Computed values

When Mo<sub>27</sub>Si<sub>36</sub>C [Imm2] (no spin) is calculated with r2SCAN, the theoretical density is 6.91 g/cm^3, the E<sub>coh</sub> per atom is 5.47 eV/atom and the total DOS at the Fermi energy is 0.248 per eV per atom.
When ZrSe<sub>5</sub> [Cmcm] is calculated with rev-vdW-DF2, the theoretical density is 5.13 g/cm^3, the energy relative to the most stable decomposition products is 20 meV/atom and the total DOS at the Fermi energy is 0.01 per eV per atom.
We ran r²SCAN+U on calcite-type cobaltous carbonate and found that its theoretical density is 4.22 g/cm^3 and its energy relative to the most stable decomposition products is -152 meV/atom. Experimentally, CoCO3 (R-3c) has a density of 4 g/cm³.
We ran r2SCAN on Cd<sub>3</sub>In<sub>2</sub>Se<sub>6</sub> [R3] and found that its theoretical density is 5.32 g/cm^3, its energy relative to the most stable decomposition products is 20 meV/atom and its E<sub>coh</sub> per atom is 2.84 eV/atom.
When Ag<sub>8</sub>Hg<sub>4</sub>Ge<sub>3</sub>NbTe<sub>8</sub>S<sub>8</sub> [C2] is calculated with r²SCAN+rVV10, the theoretical density is 6.31 g/cm^3, the energy relative to the most stable decomposition products is 109 meV/atom and the E<sub>coh</sub> per atom is 3.07 eV/atom.
When La<sub>2</sub>ZnSb<sub>4</sub> [P-4m2] is calculated with r²SCAN+rVV10, the theoretical density is 6.93 g/cm^3, the energy relative to the most stable decomposition products is -44 meV/atom, the E<sub>coh</sub> per atom is 3.99 eV/atom and the total DOS at the Fermi energy is 0.37 per eV per atom.
We ran HSEsol on Mg8Sn8Sb15N [C2] and found that its theoretical density is 4.88 g/cm^3 and its energy relative to the most stable decomposition products is 91 meV/atom.
When double perovskite barium indium tantalate is calculated with r2SCAN, the theoretical density is 7.72 g/cm^3, the energy relative to the most stable decomposition products is -71 meV/atom and the E<sub>coh</sub> per atom is 6.11 eV/atom.
When Pd<sub>7</sub>In [I4/mmm] is calculated with revTPSS, the theoretical density is 11.86 g/cm^3 and the total DOS at the Fermi energy is 1.25 per eV per atom.
When K<sub>2</sub>Ag<sub>2</sub>GeS<sub>4</sub> [Fddd] is calculated with r²SCAN+rVV10, the theoretical density is 3.78 g/cm^3, the energy relative to the most stable decomposition products is -12 meV/atom and the E<sub>coh</sub> per atom is 3.52 eV/atom.
We ran r²SCAN+rVV10 on Sc4Sb3S [Cmmm] and found that its theoretical density is 5.15 g/cm^3, its energy relative to the most stable decomposition products is 60 meV/atom, its E<sub>coh</sub> per atom is 4.85 eV/atom and its total DOS at the Fermi energy is 0.29 per eV per atom.
When ordered In<sub>0.5</sub>Al<sub>0.5</sub>N [Pna2<sub>1</sub>] is calculated with r²SCAN+rVV10, the theoretical density is 5.57 g/cm^3, the energy relative to the most stable decomposition products is 10 meV/atom and the E<sub>coh</sub> per atom is 4.90 eV/atom.
We ran r2SCAN on Ti3Zn3C [Fd-3m] and found that its theoretical density is 6.15 g/cm^3, its energy relative to the most stable decomposition products is -11 meV/atom, its E<sub>coh</sub> per atom is 4.25 eV/atom and its total DOS at the Fermi energy is 0.52 per eV per atom.
When monoclinic silicon monoarsenide is calculated with r2SCAN, the theoretical density is 3.54 g/cm^3, the energy relative to the most stable decomposition products is -39 meV/atom and the E<sub>coh</sub> per atom is 3.89 eV/atom. In the lab, it shows a density of 3.76 g/cm³.
We ran r2SCAN on CeFe2Al10 [Cmcm] and found that its theoretical density is 4.27 g/cm^3, its energy relative to the most stable decomposition products is -5 meV/atom, its E<sub>coh</sub> per atom is 4.09 eV/atom and its total DOS at the Fermi energy is 0.25 per eV per atom.
When TbGeO<sub>3</sub>Cl [C2/m] is calculated with r2SCAN, the theoretical density is 5.98 g/cm^3 and the energy relative to the most stable decomposition products is 15 meV/atom.
When ZrFe<sub>10</sub>Si<sub>2</sub> [Immm] is calculated with r2SCAN, the theoretical density is 7.24 g/cm^3, the energy relative to the most stable decomposition products is 36 meV/atom, the E<sub>coh</sub> per atom is 4.95 eV/atom and the total DOS at the Fermi energy is 0.54 per eV per atom.
When SmInS3 [Pnma] is calculated with r²SCAN+rVV10, the theoretical density is 5.75 g/cm^3 and the energy relative to the most stable decomposition products is 58 meV/atom. In the lab, SmInS3 (orthorhombic, Pbam) shows a density of 5.04 g/cm³ (X-ray density).
When LiCa<sub>7</sub>V<sub>8</sub>O<sub>16</sub> [C2/m] is calculated with HSE06, the theoretical density is 4.39 g/cm^3 and the energy relative to the most stable decomposition products is 22 meV/atom.
When Sr<sub>2</sub>Ca<sub>2</sub>Mg [I4/mmm] is calculated with r²SCAN+rVV10, the theoretical density is 2.17 g/cm^3, the energy relative to the most stable decomposition products is 32 meV/atom, the E<sub>coh</sub> per atom is 2.03 eV/atom and the total DOS at the Fermi energy is 1.22 per eV per atom.
When Fe3Zn [Cmmm] is calculated with r2SCAN, the theoretical density is 7.93 g/cm^3, the energy relative to the most stable decomposition products is 10 meV/atom, the E<sub>coh</sub> per atom is 3.87 eV/atom and the total DOS at the Fermi energy is 0.36 per eV per atom.
We ran r²SCAN+rVV10 on Li<sub>2</sub>Sn<sub>2</sub>S<sub>3</sub> [C2/c] and found that its theoretical density is 3.84 g/cm^3, its energy relative to the most stable decomposition products is 44 meV/atom and its E<sub>coh</sub> per atom is 3.67 eV/atom.
We ran r²SCAN+rVV10 on KFeH<sub>4</sub>P<sub>4</sub>O<sub>14</sub> [P-1] and found that its theoretical density is 2.76 g/cm^3, its energy relative to the most stable decomposition products is -14 meV/atom and its E<sub>coh</sub> per atom is 4.93 eV/atom.
We ran r2SCAN on La<sub>3</sub>Tl [Pm-3m] and found that its theoretical density is 7.88 g/cm^3, its energy relative to the most stable decomposition products is 3 meV/atom, its E<sub>coh</sub> per atom is 3.79 eV/atom and its total DOS at the Fermi energy is 1.13 per eV per atom.
When In<sub>32</sub>As<sub>24</sub>P<sub>8</sub>Cl [Imm2] (no spin) is calculated with r²SCAN+rVV10, the theoretical density is 5.37 g/cm^3, the E<sub>coh</sub> per atom is 3.22 eV/atom and the total DOS at the Fermi energy is 0.161 per eV per atom.
When Bi<sub>7</sub>Zn<sub>16</sub>GaV<sub>8</sub>O<sub>48</sub> [P1] is calculated with r2SCAN, the theoretical density is 6.02 g/cm^3, the energy relative to the most stable decomposition products is 22 meV/atom and the E<sub>coh</sub> per atom is 4.63 eV/atom.
When BiInTe2 [R3m] is calculated with r²SCAN+rVV10, the theoretical density is 7.03 g/cm^3, the energy relative to the most stable decomposition products is 90 meV/atom, the E<sub>coh</sub> per atom is 2.79 eV/atom and the total DOS at the Fermi energy is 0.01 per eV per atom.
We ran r²SCAN+U on ZnCo<sub>15</sub>(CO<sub>3</sub>)<sub>16</sub> [R-3] and found that its theoretical density is 4.23 g/cm^3 and its energy relative to the most stable decomposition products is 0 meV/atom.
When ordered Mg<sub>0.75</sub>Zn<sub>0.25</sub>O [Pm-3m] is calculated with r2SCAN, the theoretical density is 4.46 g/cm^3, the energy relative to the most stable decomposition products is 22 meV/atom and the E<sub>coh</sub> per atom is 4.86 eV/atom.
When Li<sub>5</sub>Sn<sub>2</sub>Bi [I4/mmm] is calculated with r²SCAN+rVV10, the theoretical density is 5.06 g/cm^3, the energy relative to the most stable decomposition products is 39 meV/atom, the E<sub>coh</sub> per atom is 2.64 eV/atom and the total DOS at the Fermi energy is 0.22 per eV per atom.
When ordered Mg<sub>0.5</sub>Zn<sub>0.5</sub>Se [Pmn2<sub>1</sub>] is calculated with r2SCAN, the theoretical density is 4.20 g/cm^3, the energy relative to the most stable decomposition products is 14 meV/atom and the E<sub>coh</sub> per atom is 3.21 eV/atom.
We ran r2SCAN on Pr2Sn2O7 [Fd-3m] and found that its theoretical density is 6.91 g/cm^3 and its energy relative to the most stable decomposition products is -126 meV/atom.